DFT-PBEsol run on monoclinic ordered Mg0.25Cd0.5Hg0.25Te (Pm), at 2 GPa finished: computed VBM–CBM gap = 0.61 eV
rVV10 run on monoclinic OsHBr6 (C2/m) finished: formation enthalpy = -0.42 eV/atom
DFT-PBEsol run on tetragonal ordered AlP0.8Sb0.2 (I-4) finished: formation enthalpy = -0.46 eV/atom
DFT-r2SCAN run on orthorhombic LuMoN3 (Ama2) finished: mean atomic volume = 14.0 Å³ per atom
DFT-r2SCAN run on cubic NbWCr2 (Fm-3m), on the lattice of VWCr2 finished: net magnetization = 0.01 μB per atom
DFT-r2SCAN run on orthorhombic SrAuSi (Pmma) finished: mean atomic volume = 24.6 Å³ per atom
PBEsol+DMFT run on orthorhombic MgHfNi2 (Cmmm) finished: highest long-lived on-site d-electron moment in the paramagnetic (PM) phase = 0.069 μB, highest instantaneous on-site magnetic moment of the d electrons = 0.986 μB, quasiparticle mass renormalisation = 1.190
DFT (LDA) run on MgZrRuRh (P4mm) finished: formation enthalpy = -0.55 eV/atom
DFT-r2SCAN run on cubic FeNbF6 (Fm-3m), +1% biaxial strain in the (001) plane (remark: doubtful: the run may have ended in a false, metastable or unconverged electronic or spin state) finished: lowest q = 0 optical phonon frequency ν_opt (minus sign if imaginary) = -973.2 cm^-1
DFT-r2SCAN run on tetragonal TiTaSi (P4/nmm) finished: bulk resistivity × MFP, c direction = 22.35 10⁻¹⁶ Ω m²
DFT-PBEsol run on hexagonal LaNiAs (P63/mmc) finished: a = 4.118 angstrom, lattice constant c = 8.116 angstrom, mass density = 7.593 g cm⁻³, mean NN distance = 2.627 angstrom
DFT-PBEsol run on monoclinic ordered BeSn0.5Ge0.5BiAs (C2) finished: formation enthalpy = 0.09 eV/atom